First-principles data

r²SCAN gives Sc2SbN in P4/nmm a reflectance (450 nm) of 41 %, a reflectance (550 nm) of 40 %, a reflectance (633 nm) of 39 % and a reflectance (650 nm) of 39 %. r²SCAN predicts that Ag5Te4 in I4/m has a reflectance (450 nm) of 35 %, a reflectance (550 nm) of 40 %, a reflectance (633 nm) of 34 % and a reflectance (650 nm) of 33 %. r²SCAN predicts that Ca$_{4}$HgSn$_{2}$ in R$\bar{3}$m, no. 166 has a reflectance (450 nm) of 58 %, a reflectance (550 nm) of 56 %, a reflectance (633 nm) of 58 % and a reflectance (650 nm) of 58 %. r²SCAN gives Pd$_{5}$AgGe$_{2}$ in Immm, no. 71 a reflectance (450 nm) of 51 %, a reflectance (550 nm) of 53 %, a reflectance (633 nm) of 59 % and a reflectance (650 nm) of 59 %. r²SCAN gives AcIrSbO in P4/nmm, no. 129 a reflectance (450 nm) of 26 %, a reflectance (550 nm) of 37 %, a reflectance (633 nm) of 38 % and a reflectance (650 nm) of 36 %. r²SCAN gives Cu$_{2}$Au$_{2}$Bi in P4/mbm, no. 127 a reflectance (450 nm) of 63 %, a reflectance (550 nm) of 65 %, a reflectance (633 nm) of 66 % and a reflectance (650 nm) of 66 %. r²SCAN gives RhIrCu in P4/nmm, no. 129 a reflectance (450 nm) of 71 %, a reflectance (550 nm) of 75 %, a reflectance (633 nm) of 76 % and a reflectance (650 nm) of 76 %. r²SCAN predicts that Zr2BiS in R3m has a reflectance (450 nm) of 50 %, a reflectance (550 nm) of 56 %, a reflectance (633 nm) of 56 % and a reflectance (650 nm) of 57 %.